DFT results

cubic perovskite BaNbO3 by DFT (r2SCAN) => formation enthalpy -3.12 eV atom⁻¹